Computed values

* In6NP4As [R3]: GFN1-xTB (tight binding) bulk modulus B_0 60 GPa
* GaInCa2N2 [P4mm], pressure: 3 GPa: AM05 density of states within about 0.2 eV of the Fermi energy 0.138 states/eV per atom